aqueous equilibrium [Hf(OH)4(H2O)2] + C2F3O2⁻ + H⁺ ⇌ [Hf(C2F3O2)(OH)3(H2O)3], ligand, in any protonation state: trifluoroacetate / PBE0-D3(BJ)/SMD//B3LYP-D4 with 12 explicit outer waters (remark: not checked against measurements, and ωB97M-V/SMD's mean absolute error on binding constants is 1.8 log units) / base-10 logarithm of the equilibrium constant at 25 °C 4.5
aqueous equilibrium [Zr(HPO4)(OH)2(H2O)3] + H3PO4 + H2O ⇌ [Zr(HPO4)(H2PO4)(OH)(H2O)5], ligand, in any protonation state: phosphate / ωB97M-V/SMD//B3LYP-D4 with 12 explicit outer waters (remark: not checked against measurements, and ωB97M-V/SMD's mean absolute error on binding constants is 1.8 log units) / base-10 logarithm of the equilibrium constant at 25 °C 6.5 / Δ$_r$G° at 25 °C -37.4 kJ/mol
aqueous-phase substitution reaction [VO(O$_2$)(H$_2$O)$_4$]⁺ + H$_2$O$_2$ → [VO(H$_2$O$_2$)(O$_2$)(H$_2$O)$_3$]⁺ + H$_2$O, ligand, in any protonation state: peroxide / r2SCAN-D4/SMD//B3LYP-D4 with 12 explicit outer waters (remark: not checked against measurements, and ωB97M-V/SMD's mean absolute error on binding constants is 1.8 log units) / base-10 logarithm of the equilibrium constant at 25 °C -0.2
aqueous ligand substitution [VO(OH)$_3$] + H$_4$SiO$_4$ → [VO(H$_3$SiO$_4$)(OH)$_2$] + H$_2$O, ligand, in any protonation state: silicate / PBE0-D3(BJ)/SMD//B3LYP-D4 with no outer waters (remark: not checked against measurements, and ωB97M-V/SMD's mean absolute error on binding constants is 8.1 log units) / base-10 logarithm of the equilibrium constant at 25 °C 0.1
aqueous ligand substitution [SnF$_3$(OH)(H$_2$O)$_2$] + HF → [SnF$_4$(H$_2$O)$_2$] + H$_2$O / LC-ωPBE-D3(BJ)/SMD//B3LYP-D4 with no outer waters (remark: not checked against measurements, and ωB97M-V/SMD's mean absolute error on binding constants is 8.1 log units) / base-10 logarithm of the equilibrium constant at 25 °C 6.2
ligand-exchange equilibrium [MoO$_3$(OH)]⁻ + H$_4$SiO$_4$ ⇌ [MoO$_3$(H$_3$SiO$_4$)]⁻ + H$_2$O in water, ligand, in any protonation state: silicate / ωB97M-V/SMD//B3LYP-D4 with 12 explicit outer waters plus a DLPNO-CCSD(T) correction found without them (remark: not checked against measurements, and ωB97M-V/SMD's mean absolute error on binding constants is 1.8 log units) / base-10 logarithm of the equilibrium constant at 25 °C 2.0
ligand-exchange equilibrium [VO$_2$(OH)$_2$]⁻ + C$_6$H$_6$O$_2$ ⇌ [VO$_2$(C$_6$H$_5$O$_2$)(OH)]⁻ + H$_2$O in water, ligand, in any protonation state: catecholate / LC-ωPBE-D3(BJ)/SMD//B3LYP-D4 with no outer waters (remark: not checked against measurements, and ωB97M-V/SMD's mean absolute error on binding constants is 8.1 log units) / base-10 logarithm of the equilibrium constant at 25 °C 0.3
reaction of [Hf(OH)$_4$(H$_2$O)$_2$] with C$_2$H$_8$O$_7$P$_2$ in water to give [Hf(C$_2$H$_5$O$_7$P$_2$)(OH)(H$_2$O)$_3$] and 2 H$_2$O, ligand, in any protonation state: 1-hydroxyethane-1,1-diphosphonate / r2SCAN-D4/SMD//B3LYP-D4 with no outer waters (remark: not checked against measurements, and ωB97M-V/SMD's mean absolute error on binding constants is 8.1 log units) / base-10 logarithm of the equilibrium constant at 25 °C 17.8
reaction of [Ta(C$_2$H$_3$O$_2$)(OH)$_4$(H$_2$O)] with C$_2$H$_4$O$_2$ in water to give [Ta(C$_2$H$_3$O$_2$)$_2$(OH)$_3$] and 2 H$_2$O, ligand, in any protonation state: acetate / LC-ωPBE-D3(BJ)/SMD//B3LYP-D4 with no outer waters (remark: not checked against measurements, and ωB97M-V/SMD's mean absolute error on binding constants is 8.1 log units) / base-10 logarithm of the equilibrium constant at 25 °C 0.7
the aqueous equilibrium [TaO(OH)3(H2O)2] + HCO3⁻ + H⁺ ⇌ [Ta(HCO3)(OH)4(H2O)] + H2O, ligand, in any protonation state: carbonate / ωB97M-V/SMD//B3LYP-D4 with no outer waters and a literature proton hydration energy (remark: not checked against measurements, and ωB97M-V/SMD's mean absolute error on binding constants is 8.1 log units) / base-10 logarithm of the equilibrium constant at 25 °C 6.6 / Δ$_r$G° at 25 °C -38.0 kJ/mol
aqueous ligand exchange reaction [MoO$_2$F$_3$(OH)]²⁻ + HF → [MoO$_2$F$_4$]²⁻ + H$_2$O / PBE0-D3(BJ)/SMD//B3LYP-D4 with no outer waters (remark: not checked against measurements, and ωB97M-V/SMD's mean absolute error on binding constants is 8.1 log units) / base-10 logarithm of the equilibrium constant at 25 °C 7.8
aqueous equilibrium [GeCl3(OH)2]⁻ + Cl⁻ + H⁺ ⇌ [GeCl4(OH)(H2O)]⁻ / r2SCAN-D4/SMD//B3LYP-D4 with no outer waters and a literature proton hydration energy (remark: not checked against measurements, and ωB97M-V/SMD's mean absolute error on binding constants is 8.1 log units) / base-10 logarithm of the equilibrium constant at 25 °C -0.8
the aqueous equilibrium [Zr(OH)4(H2O)2] + H2NSO3⁻ + H⁺ ⇌ [Zr(H2NSO3)(OH)3(H2O)3], ligand, in any protonation state: sulfamate / LC-ωPBE-D3(BJ)/SMD//B3LYP-D4 with no outer waters and a literature proton hydration energy (remark: not checked against measurements, and ωB97M-V/SMD's mean absolute error on binding constants is 8.1 log units) / base-10 logarithm of the equilibrium constant at 25 °C 2.8
aqueous ligand substitution [MoOF$_2$(OH)(H$_2$O)$_2$] + HF → [MoOF$_3$(H$_2$O)$_2$] + H$_2$O / PBE0-D3(BJ)/SMD//B3LYP-D4 with 12 explicit outer waters (remark: not checked against measurements, and ωB97M-V/SMD's mean absolute error on binding constants is 1.8 log units) / base-10 logarithm of the equilibrium constant at 25 °C 3.2
[NbO(OH)4(H2O)]⁻ + C2H4O2 = [NbO(C2H3O2)(OH)3(H2O)]⁻ + H2O (aqueous), ligand, in any protonation state: acetate / LC-ωPBE-D3(BJ)/SMD//B3LYP-D4 with no outer waters (remark: not checked against measurements, and ωB97M-V/SMD's mean absolute error on binding constants is 8.1 log units) / base-10 logarithm of the equilibrium constant at 25 °C 5.4
aqueous ligand exchange reaction [TiOF(OH)$_3$]²⁻ + HF → [TiOF$_2$(OH)$_2$]²⁻ + H$_2$O / ωB97M-V/SMD//B3LYP-D4 with no outer waters (remark: not checked against measurements, and ωB97M-V/SMD's mean absolute error on binding constants is 8.1 log units) / base-10 logarithm of the equilibrium constant at 25 °C 12.1 / Δ$_r$G° at 25 °C -69.0 kJ/mol
the aqueous equilibrium [Hf(OH)4(H2O)2] + C2H2O4 ⇌ [Hf(C2O4)(OH)2(H2O)3] + H2O, ligand, in any protonation state: oxalate / LC-ωPBE-D3(BJ)/SMD//B3LYP-D4 with no outer waters (remark: not checked against measurements, and ωB97M-V/SMD's mean absolute error on binding constants is 8.1 log units) / base-10 logarithm of the equilibrium constant at 25 °C 15.2
aqueous ligand exchange reaction [GeF$_3$(OH)$_3$]²⁻ + HF → [GeF$_4$(OH)$_2$]²⁻ + H$_2$O / DLPNO-CCSD(T)/CBS//B3LYP-D4 plus ωB97M-V/SMD solvation with no outer waters (remark: not checked against measurements, and ωB97M-V/SMD's mean absolute error on binding constants is 8.1 log units) / base-10 logarithm of the equilibrium constant at 25 °C 9.3
reaction of [Ti(OH)$_4$(H$_2$O)$_2$] with C$_2$H$_4$O$_3$ in water to give [Ti(C$_2$H$_3$O$_3$)(OH)$_3$(H$_2$O)] and 2 H$_2$O, ligand, in any protonation state: glycolate / ωB97M-V/C-PCM//B3LYP-D4 with no outer waters (remark: not checked against measurements, and ωB97M-V/SMD's mean absolute error on binding constants is 8.1 log units) / base-10 logarithm of the equilibrium constant at 25 °C 7.1
aqueous conversion of [MoO$_2$(PO$_4$)(OH)(H$_2$O)]²⁻ to [MoO$_2$(HPO$_4$)(H$_2$PO$_4$)(OH)(H$_2$O)]²⁻ by uptake of one neutral H$_3$PO$_4$ molecule, ligand, in any protonation state: phosphate / r2SCAN-D4/SMD//B3LYP-D4 with no outer waters (remark: not checked against measurements, and ωB97M-V/SMD's mean absolute error on binding constants is 8.1 log units) / base-10 logarithm of the equilibrium constant at 25 °C 6.9
aqueous ligand exchange reaction [TiO(OH)$_4$]²⁻ + C$_4$H$_6$O$_6$ → [Ti(C$_4$H$_3$O$_6$)(OH)$_3$(H$_2$O)]²⁻ + H$_2$O, ligand, in any protonation state: L-tartrate / PBE0-D3(BJ)/SMD//B3LYP-D4 with no outer waters (remark: not checked against measurements, and ωB97M-V/SMD's mean absolute error on binding constants is 8.1 log units) / base-10 logarithm of the equilibrium constant at 25 °C 24.9
reaction of [TaO(OH)$_3$(H$_2$O)$_2$] with C$_6$H$_8$O$_7$ in water to give [Ta(C$_6$H$_6$O$_7$)(OH)$_3$(H$_2$O)] and 2 H$_2$O, ligand, in any protonation state: citrate / ωB97M-V/SMD//B3LYP-D4 with no outer waters (remark: not checked against measurements, and ωB97M-V/SMD's mean absolute error on binding constants is 8.1 log units) / base-10 logarithm of the equilibrium constant at 25 °C 12.5 / Δ$_r$G° at 25 °C -71.4 kJ/mol
the aqueous equilibrium [SiO(OH)3]⁻ + C6H6O3 ⇌ [Si(C6H5O3)(OH)4]⁻, ligand, in any protonation state: maltolate / LC-ωPBE-D3(BJ)/SMD//B3LYP-D4 with no outer waters (remark: not checked against measurements, and ωB97M-V/SMD's mean absolute error on binding constants is 8.1 log units) / base-10 logarithm of the equilibrium constant at 25 °C -2.4
aqueous conversion of [MoO$_3$F(OH)]²⁻ to [MoO$_3$F$_2$(H$_2$O)]²⁻ by uptake of one neutral HF molecule / DLPNO-CCSD(T)/CBS//B3LYP-D4 plus ωB97M-V/SMD solvation with no outer waters (remark: not checked against measurements, and ωB97M-V/SMD's mean absolute error on binding constants is 8.1 log units) / base-10 logarithm of the equilibrium constant at 25 °C 4.2
aqueous ligand substitution [Ti(OH)$_4$(H$_2$O)$_2$] + HF → [TiF(OH)$_3$(H$_2$O)$_2$] + H$_2$O / r2SCAN-D4/SMD//B3LYP-D4 with 12 explicit outer waters (remark: not checked against measurements, and ωB97M-V/SMD's mean absolute error on binding constants is 1.8 log units) / base-10 logarithm of the equilibrium constant at 25 °C 6.6
the aqueous equilibrium [Si(OH)4] + C2H4O3 ⇌ [Si(C2H2O3)(OH)2(H2O)] + H2O, ligand, in any protonation state: glycolate / PBE0-D3(BJ)/SMD//B3LYP-D4 with 12 explicit outer waters (remark: not checked against measurements, and ωB97M-V/SMD's mean absolute error on binding constants is 1.8 log units) / base-10 logarithm of the equilibrium constant at 25 °C -0.6
aqueous ligand substitution [NbO(OH)3(H2O)2] + H2O2 → [NbO(O2)(OH)(H2O)3] + H2O, ligand, in any protonation state: peroxide / ωB97M-V/C-PCM//B3LYP-D4 with no outer waters (remark: not checked against measurements, and ωB97M-V/SMD's mean absolute error on binding constants is 8.1 log units) / base-10 logarithm of the equilibrium constant at 25 °C 1.6
ligand-exchange equilibrium [Hf(OH)$_2$(H$_2$O)$_6$]²⁺ + H$_3$PO$_4$ ⇌ [Hf(HPO$_4$)(H$_2$O)$_6$]²⁺ + 2 H$_2$O in water, ligand, in any protonation state: phosphate / ωB97M-V/SMD//B3LYP-D4 with no outer waters (remark: not checked against measurements, and ωB97M-V/SMD's mean absolute error on binding constants is 8.1 log units) / base-10 logarithm of the equilibrium constant at 25 °C 8.3 / Δ$_r$G° at 25 °C -47.7 kJ/mol
aqueous ligand substitution [TaO(OH)$_3$(H$_2$O)$_2$] + H$_2$O$_2$ → [Ta(O$_2$)(OH)$_3$(H$_2$O)$_2$] + H$_2$O, ligand, in any protonation state: peroxide / PBE0-D3(BJ)/SMD//B3LYP-D4 with no outer waters (remark: not checked against measurements, and ωB97M-V/SMD's mean absolute error on binding constants is 8.1 log units) / base-10 logarithm of the equilibrium constant at 25 °C 6.2
formation of [TiO(SO$_4$)(H$_2$O)$_4$] from [Ti(OH)$_4$(H$_2$O)$_2$], HSO$_4$⁻ and H⁺ in aqueous solution with release of H$_2$O, ligand, in any protonation state: sulfate / LC-ωPBE-D3(BJ)/SMD//B3LYP-D4 with no outer waters and a literature proton hydration energy (remark: not checked against measurements, and ωB97M-V/SMD's mean absolute error on binding constants is 8.1 log units) / base-10 logarithm of the equilibrium constant at 25 °C 10.7
aqueous equilibrium [B(OH)4]⁻ + C6H6O2 ⇌ [B(C6H4O2)(OH)2]⁻ + 2 H2O, ligand, in any protonation state: catecholate / LC-ωPBE-D3(BJ)/SMD//B3LYP-D4 with no outer waters (remark: not checked against measurements, and ωB97M-V/SMD's mean absolute error on binding constants is 8.1 log units) / base-10 logarithm of the equilibrium constant at 25 °C 7.5
TaO(OH)$_4$(H$_2$O)- + Cl- + H+ = TaOCl(OH)$_3$(H$_2$O)- + H$_2$O (aqueous) / LC-ωPBE-D3(BJ)/SMD//B3LYP-D4 with no outer waters and a literature proton hydration energy (remark: not checked against measurements, and ωB97M-V/SMD's mean absolute error on binding constants is 8.1 log units) / base-10 logarithm of the equilibrium constant at 25 °C 11.9